First-principles data

r²SCAN+rVV10//rev-vdW-DF2 predicts that Al(CH3)F2 on Mo(321) (remark: the same calculation in rev-vdW-DF2 missed its lab check on binding energies) has a harmonic Gibbs free energy of adsorption at 10 Pa and 200 °C of -1.51 eV, a harmonic Gibbs free energy of adsorption at 10 Pa and 300 °C of -1.25 eV and a harmonic Gibbs free energy of adsorption at 10 Pa and 400 °C of -0.98 eV.